Computed values

With LAK on r²SCAN geometries, we obtain for a Zn atom (bonded to 4 O; to 5 O without the defect; 3.50 Å from the defect) at an O vacancy holding two H (charge 0; as two H on metals; the missing O was bonded to 1 In, 1 Ga and 1 Zn; nearest metals Zn at 2.1 Å, In at 2.1 Å, Zn at 2.7 Å, Ga at 3.0 Å and Ga at 3.1 Å) in amorphous InGaZnO4 (cooled at 3 K/ps) (remark: such values missed their lab check; a learned potential made the glass) a quadrupole coupling C_Q of ⁶⁷Zn of 13.5 MHz.